DFT results

DFT-r2SCAN gives rhombohedral Pd2Se3 (R-3) a mean atomic volume of 20.9 Å³/atom.